- single interstitial Rb atom in a-InGaZnO4, EF = E_CBM − Eg/2: DFT-r2SCAN (remark: not checked against measurements; a learned potential made the glass) most stable charge state 1 e
- an extra La atom in hydrogenated amorphous silicon carbonitride (SiCN:H) with 39% H, Fermi level at mid-gap: DD-PBE0 on r2SCAN geometries (remark: not checked against measurements; the glass is a bond-switching model) most stable charge state 1 e
- single interstitial Ru atom in a-Si4O5N2, EF = E_CBM − Eg/2: HSE06 on r2SCAN geometries (remark: not checked against measurements; a learned potential made the glass) most stable charge state 0.00 e
- Si (space group Fd-3m, cubic), interstitial S at the Lomer edge dislocation, Burgers vector 1/2⟨110⟩, line along ⟨110⟩, glide plane (001), core structure: 5/7 ring, one defect per 15.4 Å of line: HSE06 on r2SCAN geometries (remark: not checked against measurements; the crystal between the cell's cores is strongly sheared) equilibrium charge state q at the dislocation core for EF = E_VBM + Eg/2 0.00 e, most stable charge state in the bulk with the Fermi level at mid-gap 0.00 e
- single interstitial Cu atom in a-La2O3, EF = E_CBM − Eg/2: PBEsol on r2SCAN geometries (remark: not checked against measurements; a learned potential made the glass) most stable charge state 1 e
- an extra Cu atom in amorphous SnO2, Fermi level at mid-gap: DD-PBE0 on r2SCAN geometries (remark: not checked against measurements; a learned potential made the glass) most stable charge state 2 e
- extra Na atom in densified amorphous SiO2, EF = E_CBM − Eg/2: DFT-r2SCAN (remark: not checked against measurements; the glass is a bond-switching model) most stable charge state 1 e
- an extra Mg atom in fluorosilicate glass (SiOF) with 7% F, Fermi level at mid-gap: DFT-r2SCAN (remark: not checked against measurements; the glass is a bond-switching model) most stable charge state 2 e